Computed values

We ran PET-OMat-S (machine-learned potential) on P1 Pd1 Y1 in P-6m2 and found that its polycrystalline shear modulus in the Voigt-Reuss-Hill approximation is 49.97 GPa, its Hill-averaged Young's modulus is 130.9 GPa, its elastic tensor component C$_{11}$ is 215.8 GPa, its elastic tensor component C$_{12}$ is 127.8 GPa, its elastic tensor component C$_{13}$ is 59.80 GPa and its elastic tensor component C$_{33}$ is 150.1 GPa.

When Mg1 Rh1 Sc2 in P4/mmm (lattice parameters set to MgSc$_{2}$Co values) is calculated with DFT-PBEsol, the computed band gap is 0.00 eV.

We ran MACE-MPA-0 (machine-learned potential) on C1 Ge3 Si8 in P3m1 and found that its polycrystalline shear modulus in the Voigt-Reuss-Hill approximation is 43.14 GPa, its Hill-averaged Young's modulus is 110.1 GPa, its elastic tensor component C$_{11}$ is 144.7 GPa, its elastic tensor component C$_{12}$ is 53.13 GPa, its elastic tensor component C$_{13}$ is 44.27 GPa and its elastic tensor component C$_{33}$ is 163.9 GPa.

When LiN3 in R-3m is calculated with DFT-HSE06, the computed band gap is 4.88 eV.

When Ag1 La5 S8 in I-4 ((100) in-plane biaxial strain of +1.6%) is calculated with DFT-HSE06 (remark: doubtful), the orientationally averaged effective hole mass (harmonic average) is 1.062 mₑ.

When Br6 In2 Na1 Y1 in R3 is calculated with DFT-PBEsol, the formation energy is -1.44 eV atom⁻¹.

We ran DFT-PBEsol on Ba2AgAu4Sb3 in P-4m2 (+1.5% uniaxial strain along [110]) and found that its density of states N(E) averaged over approximately E$_{F}$ ± 0.2 eV is 0.274 states/eV per atom, its strain energy per atom is 0.467 meV/atom and its axial stress under uniaxial loading (tensile positive) is 0.499 GPa.

We ran SevenNet-0 (machine-learned potential) on Ce2 Cl5 S2 in Cmmm and found that its incompressibility is 23 GPa.

We ran MS1 on CsCl-type MnPd ((111) in-plane biaxial strain of -2%) (remark: not the ground state; doubtful) and found that its mean Fermi speed is 5.533 10⁵ m/s.

When Br6 Nb1 V1 in Fm-3m is calculated with LDA+U, the total magnetic moment per atom is 0.25 μB per atom.

We ran mTASK on Cs1 H4 Ni1 Rb1 in I-4m2 (remark: doubtful) and found that its effective mass of electrons is 2.07 mₑ.

We ran DFT-PBEsol on Hf1 Lu2 O6 Sr1 in R-3 and found that its orientationally averaged effective hole mass (harmonic average) is 3.148 mₑ, its polycrystalline shear modulus in the Voigt-Reuss-Hill approximation is 64.86 GPa, its Hill-averaged Young's modulus is 165.9 GPa, its elastic tensor component C$_{11}$ is 246.3 GPa and its elastic tensor component C$_{12}$ is 103.4 GPa.

When Cd1 Cu2 Ge1 S2 Te2 in Ama2 ((100) in-plane biaxial strain of +1.6%) is calculated with DFT-PBEsol, the atomic volume is 23.9 Å3/atom.

We ran OFR2 on TiNi4Au in F-43m (at 5 GPa) and found that its density of states N(E) averaged over approximately E$_{F}$ ± 0.2 eV is 0.617 states/eV per atom.

When Hg2 Rb1 Sc1 Te4 in I222 is calculated with DFT (LDA), the effective mass of electrons is 0.44 mₑ.

When Ag2 Al4 Ir1 Pt1 in P4mm (under uniaxial strain of +3% in the [100] direction, other dimensions fixed) is calculated with MACE-MPA-0 (machine-learned potential), the strain energy per atom is 6.342 meV/atom and the axial stress under uniaxial loading (tensile positive) is 4.048 GPa.

When As5 B1 Ga2 In2 in Cm is calculated with M05, the computed band gap is 1.59 eV.

When Ni7Sn in P-6m2 is calculated with DFT (LDA), the density of states N(E) averaged over approximately E$_{F}$ ± 0.2 eV is 1.577 states/eV per atom, the spin polarization near E$_{F}$ is -52.68 %, the maximum atom-resolved spin moment is 0.467 μB, the magnetocrystalline anisotropy energy (positive for an easy axis) is -0.005 meV/atom, the MCA energy density (+ easy axis, − easy plane) is -0.079 MJ/m³ and the orbital part of the moment on the most strongly magnetic element is 0.024 μB.

We ran TASK on Co1 Ir1 Mg1 Zr1 in P-43m and found that its density of states N(E) averaged over approximately E$_{F}$ ± 0.4 eV is 0.484 states/eV per atom, its spin polarization near E$_{F}$ is -36.37 % and its maximum atom-resolved spin moment is 1.440 μB.

We ran TM on Al1 N1 (under +4.5% shear between [1-100] and [11-20]) (remark: doubtful: the result may have an error that comes from the set-up or the analysis) and found that its orientationally averaged effective hole mass (harmonic average) is 0.744 mₑ.

When Ga1 Mn4 Zn1 in Cmmm (lattice parameters set to Mn$_{4}$GaAl values) is calculated with optB88-vdW, the density of states N(E) averaged over approximately E$_{F}$ ± 0.2 eV is 0.931 states/eV per atom.

We ran DFT-PBEsol on O1 Pb2 Ti6 in P-3m1 and found that its density of states N(E) averaged over approximately E$_{F}$ ± 0.2 eV is 0.997 states/eV per atom.

When Co1 Cu1 in Pm-3m (at a pressure of 10 GPa) is calculated with SCAN+rVV10, the density of states N(E) averaged over approximately E$_{F}$ ± 0.2 eV is 0.795 states/eV per atom, the mean Fermi speed is 3.959 10⁵ m/s, the spin polarization near E$_{F}$ is -63.14 % and the maximum atom-resolved spin moment is 1.764 μB.

When NiIrCu6 in P4/mmm is calculated with HSEsol, the density of states N(E) averaged over approximately E$_{F}$ ± 0.2 eV is 0.411 states/eV per atom.

We ran PET-OMAD-S (machine-learned potential) on Ni2 S7 Sc2 in Fd-3m and found that its incompressibility is 107 GPa.

We ran mBEEF on F6 W1 Y1 in Fm-3m and found that its formation energy is -2.97 eV atom⁻¹.

When Cd2 In1 Li1 Se4 in I-42m ((001) in-plane biaxial strain of +3%) is calculated with PET-OMat-S (machine-learned potential), the atomic volume is 29.0 Å3/atom.

We ran r²SCAN+D3(BJ) on I2 Zr1 in P-3m1 and found that its density of states N(E) averaged over approximately E$_{F}$ ± 0.2 eV is 0.573 states/eV per atom, its mean Fermi speed is 3.310 10⁵ m/s and its structural energy difference relative to the R3m form is 138.1 meV/atom.

When VRh7 in P-6m2 (on the lattice of VCo7) is calculated with SevenNet-l3i5 (machine-learned potential), the elastic tensor component C$_{44}$ is 92.51 GPa, the Poisson's ratio (Voigt–Reuss–Hill average) is 0.246, the isotropic aggregate V$_{P}$ is 5.062 km s⁻¹, the transverse acoustic velocity v$_{T}$ in polycrystalline form is 2.940 km s⁻¹ and the elastic Debye temperature θ$_{D}$ is 439.1 K.

We ran SCAN on S4 Sn2 Te2 Zr1 in P-3m1 (at a pressure of 8 GPa) and found that its computed band gap is 0.00 eV.

We ran DFT-r2SCAN on Sr2Bi2O7 in C2/m and found that its effective mass of electrons is 0.50 mₑ.

When Bi2Sb2Se3 in R-3m is calculated with rev-vdW-DF2, the computed band gap is 0.00 eV.